Simulation summary

compound & symmetry & system & method & remark & result & experiment \\
\hline
gaseous IrF3 & - & name: iridium trifluoride & ωB97M-V//ωB97X-D3(BJ) & a ground state's spin is unsure & Ir 5d share of the extra electron's orbital in the relaxed anion 43 %; F 2p share of the extra electron's orbital in the relaxed anion 26 %; Ir 6s share of the extra electron's orbital in the relaxed anion 24 %; share of the extra electron's orbital in the relaxed anion that lies outside the free atoms' occupied shells 6 %; root-mean-square radius of the extra electron's orbital in the relaxed anion 1.6 Å & - \\
orthorhombic NiSi (nickel monosilicide) & Pnma & (102)-oriented surface, outer planes as cut: Si/Si/Ni/Si at depths of 0.0/0.1/0.3/0.4 Å, axes: 5.2 × 3.4 × 5.6 Å & r2SCAN+rVV10//rev-vdW-DF2 & not checked against measurements & work function 4.8 eV & NiSi (Pnma): work function 4.7 eV \\
the gas-phase dissociative ionization e⁻ + ZnMe(OiPr) → ZnMe⁺ + OiPr + 2 e⁻ & - & - & ωB97M-V//ωB97X-D3(BJ) & not checked against measurements & thermochemical threshold energy at 0 K 11.05 eV & - \\
Ge (Fd-3m) with B on 3.12% of the Ge sites (1.4×10²¹ cm⁻³) & - & periodic array of neutral dopants, at the undoped r2SCAN lattice, no spin-orbit coupling, conduction band edge taken at L & HSE06 on r2SCAN geometries & not checked against measurements & shift of the valence band edge on doping (aligned at the host's cores) 0.128 eV; spectral weight kept by the valence band edge 98 %; share of the valence band edge on B 2.6 %; shift of the conduction band edge on doping (aligned at the host's cores) 0.039 eV; spectral weight kept by the conduction band edge 97 %; share of the conduction band edge on B 2.1 % & - \\
(101)-oriented α-cristobalite SiO₂ with 4.9 × 10¹⁴ surface Si-CH₃ groups/cm² & - & C atom (in CO; bonded to O, and to C and Si of the surface) of reacted CO (turned into C2H3O (with CH3 from the slab, on Si)), surface coverage 0.61 nm⁻² & r2SCAN ΔSCF on r2SCAN+rVV10 geometries & not checked against measurements; other products may be lower; less sure, as electrons probably drifted into a level that the hole pulls down & core-level C 1s binding-energy shift (relative to C bonded to O in gaseous CO) -4.48 eV; final-state (screening) part of the C 1s shift (relative to C bonded to O in gaseous CO) -3.46 eV & - \\
gaseous SiEt2⁻ & - & doublet, anion of: diethylsilicon & ωB97X-D3(BJ) & - & Hirshfeld charge on the Si atom -0.35 e; Hirshfeld charge on each ethyl ligand -0.33 e; Hirshfeld spin population on the Si atom 0.79; Hirshfeld spin population on each ethyl ligand 0.11 & - \\
gaseous AlHCl⁻ & - & singlet, anion of: chlorohydridoaluminium & ωB97X-D3(BJ) & - & Hirshfeld charge on the Al atom -0.27 e; Hirshfeld charge on the H atom -0.28 e; Hirshfeld charge on the Cl atom -0.45 e & - \\
bare (110) face of molybdenum & - & reaction Mo(PhEt)2 → Mo(PhEt)* + PhEt* (Mo(PhEt)2 = bis(ethylbenzene)molybdenum) at a full inhibitor layer of bis(dimethylamino)dimethylsilane (bound by SiMe2(NMe2)2 → SiC6H17N2* + ½ H2; 2.0 per nm²), 1.54 nm² slab cell, gas phase at 10 Pa & transition-state theory on r2SCAN+rVV10 & not checked against measurements; a by-product's leaving isn't counted; a higher saddle may lie on the way; a structure isn't fully relaxed; from a constrained structure, not a true saddle; the inhibitors move aside, over an unknown barrier; with estimated vibrations & log10 of the net rate per site in s⁻¹, ignoring competing reactions (150 °C) -34.6; log10 of the net rate per site in s⁻¹, ignoring competing reactions (250 °C) -28.2; log10 of the net rate per site in s⁻¹, ignoring competing reactions (350 °C) -23.8 & - \\
gas-phase reaction PbEt4 → PbHEt3 + C2H4 & - & - & CCSD(T)//ωB97M-V & not checked against measurements & activation enthalpy at 298 K (one step) 271.2 kJ/mol & - \\
a-HfO₂ on a-InGaZn₄O₇ & - & model's 11 O atoms bonded to two Hf and one Zn in the amorphous HfO2 in a stack & PBEsol on HSE06 geometries & atoms' shifts narrowly missed their lab check; one small model of the interface; includes this model's interface dipole & mean initial-state O 1s binding-energy shift (relative to the mean line inside the amorphous InGaZn4O7) -0.84 eV; lowest initial-state O 1s binding-energy shift (relative to the mean line inside the amorphous InGaZn4O7) -1.52 eV; highest initial-state O 1s binding-energy shift (relative to the mean line inside the amorphous InGaZn4O7) -0.47 eV & - \\
wurtzite AlN with B on an Al site and O on an N site, paired, at the 180° domain wall on (10-10) & - & zigzag 180° wall of IDB* type, supercell charge +1, defect coordinates (0.333, 0.667, 0), (-0.333, 0.333, 0) in the cell of the non-polar parent, A = 93 Å² per defect & PBEsol on r2SCAN+rVV10 geometries & not checked against measurements; uncorrected for its images' field, which can attract the wall & binding energy to the wall (positive if they attract) 0.341 eV; size of its energy difference between the two domains 0.000 eV & - \\
Si(100)-(2×1), with one H on each dimer atom & - & etch step (*Si)2(*SiH)Si(OH) + H2O(g) + NH3(g) → (*Si)(*SiH)Si(OH)2 + *SiH + NH3(g) (H2O breaking the Si-Si back bond, with NH3 as the proton's relay), 1.18 nm² cell & HSE06-D3(BJ)//r2SCAN+rVV10 with a ωB97M-V cluster correction & r2SCAN+rVV10 missed its lab check on barriers; a higher saddle may lie on the way; the saddle covers only a later part of the step & activation barrier (from the adsorbed state) 1.56 eV; transition-state energy (relative to the separated reactants) 0.61 eV & - \\
bare (0001)-oriented Ru & - & band of the antisymmetric C-H stretch of CH3 bonded to N (2 modes per cell) at the reacting site before the step NMe2* + H* → HNMe2 (earlier: HNMe2 dissociates at a bond to H), simulation cell of 1.0 nm² & PBEsol & - & mean length of the stretching bonds 1.108 Å & - \\
gas-phase reaction B(NH2)(NMe2)2 → B(NH2)(NMe2) + NMe2 & - & - & PBE0-D3(BJ) & - & B-N distance to the leaving ligand in the reactant 1.435 Å; total Wiberg-Mayer bond order to the leaving ligand 1.11; relaxed force constant of the bond that breaks 523 N/m; Bader charge on the leaving ligand in the reactant -0.75 e; electronic dissociation energy to unrelaxed fragments 473 kJ/mol & - \\
anatase titania & - & vanadium-for-titanium substitution & r2SCAN with HSE06 band edges & this method missed its lab check & highest stable charge 1 e; lowest stable charge -1 e & - \\
4H-silicon carbide & - & platinum-for-silicon substitution, hexagonal Si position in the 4H lattice, charge q = -1, 3 unpaired e⁻, free-carrier scattering omitted, defects at 1E20/cm3 & r2SCAN + T-matrix and Boltzmann transport & this method missed its lab check on dopants that give free carriers; the defect's scattering is probably a little low; leaves out scattering by the defect's spin or reorientation & lattice thermal conductivity at 300 K (perpendicular to c) 141 W/(m K); lattice thermal conductivity at 300 K (along c) 126 W/(m K) & - \\
the gas-phase dissociation Sn(SH)4 → Sn(SH)3 + SH & - & - & PBE0-D3(BJ)//ωB97X-D3(BJ) & not checked against measurements & bond dissociation energy at 0 K 2.82 eV & - \\
amorphous InGaZnO_x (In/Ga/Zn molar ratio 1/1/4) & - & Zn atom (bonded to 4 O at 1.94 to 2.06 Å), quenched sample no. 2, free of defects & r²SCAN & such values missed their lab check; a learned potential made the glass & quadrupole coupling C_Q of ⁶⁷Zn 12.6 MHz; field-gradient asymmetry η 0.86 & - \\
fcc copper & - & V_Cu-mediated Ti_Cu diffusion, path: the lowest for long-range travel & r²SCAN & - & migration barrier 0.72 eV & - \\
hexagonal InN (indium(III) nitride) & P6₃mc & (0001) intrinsic stacking fault with ...ABABCACA... stacking, normal strain of +3% across the plane (positive = tensile), σ⊥ held at the resulting value and its work included, one per 47 Å in a periodic cell & TASK on r2SCAN geometries & not checked against measurements & calculated band gap narrowing 0.056 eV; valence band edge relative to the perfect crystal's 0.029 eV; conduction band edge relative to the perfect crystal's -0.027 eV & - \\
formation of CH₃O* and H* from CH₃OH* on the Mo/N-terminated β-Mo₂N(001) slab & - & - & rev-vdW-DF2 & - & O-H distance in the transition state (breaking bond) 1.33 Å; magnitude of the transition state's imaginary frequency (rigid slab) 1320 cm-1; net Bader charge on the adsorbate in the transition state -0.47 e; zero-point correction to the forward barrier -0.24 eV & - \\
(0001) surface of β-Si₃N₄ with 6.0 OH and 6.0 NH groups per square nanometre & - & reaction O-H* + Hf(MeCp)2Me(OMe) → O-Hf(MeCp)2Me* + MeOH (Hf(MeCp)2Me(OMe) = methoxo(methyl)bis(methylcyclopentadienyl)hafnium), supercell area of 1.50 nm² & HSE06-D3(BJ)//r2SCAN+rVV10 & r2SCAN+rVV10 missed its lab check on barriers; the slab has a lower form & activation barrier (from the adsorbed state) 0.78 eV; transition-state energy (relative to the separated reactants) -0.40 eV & - \\
ZnTe & F-43m & interstitial Si & r2SCAN+rVV10 & - & Bader charge of the Si atom (defect charge +2) 0.40 e; Bader charge of the Si atom (defect charge 0) 0.11 e; Bader charge of the Si atom (defect charge -1) -0.05 e; Bader charge of the Si atom (defect charge -2) -0.06 e & - \\
saddle point for the gas-phase SiH₂Cl₂ + (CH₃)₃CNH₂ → SiHCl₂NHC(CH₃)₃ + H₂ protonolysis reaction & - & reaction path with spin multiplicity 1 & ωB97X-D3(BJ) & - & magnitude of the imaginary frequency 1511 cm-1; Si-H distance (additional bond between the two reactants) 1.86 Å; Si-H Mayer bond order (additional bond between the two reactants) 0.22; total Hirshfeld charge on the first reactant's atoms -0.20 e & - \\